Compound; Symmetry; Method; Volume [Å³ per atom]
Na₅WSbS₈; P4̄, no. 81; r2SCAN; 24.6
ReAu₅Bi₃Sb₉; P3̄, no. 147; r2SCAN; 25.5